Formula	Symmetry	System	Functional	Remark	Result
YTlTe4	#125	-	HSE06 with spin-orbit coupling where it matters, averaged at 300 K, over all directions	-	avg. mh* at the HSE06 level 0.36 m0
GaIn2Cu3Se6	#5	(111) slab	DFT (r2SCAN)	-	E_surf 0.4 J/m2
NiAsO3	#1	-	r2SCAN+U+rVV10	-	density ρ 5.10 g cm⁻³; signed distance to the hull of all other phases (positive above) 60 meV per atom
LaLi3As2	#164	-	r2SCAN+rVV10	-	compression modulus 55 GPa
V2Co2BaO8	#142	-	r2SCAN+U	-	elastic shear modulus 47 GPa; modulus of elasticity 122 GPa
ZrAg2F7	#15	-	r2SCAN+rVV10	-	elastic shear modulus 21 GPa; modulus of elasticity 58 GPa
KCu4AsS4	P21	-	hybrid DFT (HSE06)	-	calculated smallest direct gap 2.29 eV; calculated Eg (with SOC) 2.23 eV
Hf5Ge4	#62	(010) slab	DFT (r2SCAN)	on (010), next to Hf	dissociative adsorption barrier of gas-phase CH4 (r2SCAN) 0.696 eV; r2SCAN dissociative adsorption energy of CH4 (adjacent fragments) -0.68 eV; r2SCAN TS energy for CH4 dissociation relative to the gas-phase molecule and clean surface 0.70 eV
Zr3N	R-3c	interstitial P	DFT (r2SCAN)	-	binding energy (BE) of one additional P atom 1.43 eV; V(host + one P atom) − V(host) 14.3 Å^3; M_tot(host cell + one P atom) − M_tot(host cell) 0.00 μ_B
Mn3Zn2O8	#12	-	DFT (r2SCAN)	-	net spin moment 0.0 μB/atom
ordered Bi2Te0.5S2.5	#11	-	hybrid DFT (HSE06)	-	calculated VBM–CBM gap 1.3 eV
Co2BaP2	#139	(103) slab	DFT (r2SCAN)	-	r2SCAN-calculated energy of nondissociative adsorption of H2 -0.21 eV
In2Ti6N	#123	(201) slab	DFT (r2SCAN)	-	E_surf 1.9 J/m2
Ti4CN2	#63	-	r2SCAN+rVV10	-	elastic shear modulus 157 GPa; modulus of elasticity 392 GPa
GaV3C2	#194	boron interstitial	DFT (r2SCAN)	-	M_tot(host cell + one B atom) − M_tot(host cell) 0.00 μ_B
ordered Hg0.5Cd0.5Te0.5Se0.5	#160	-	r2SCAN+rVV10	-	elastic shear modulus 13 GPa; modulus of elasticity 36 GPa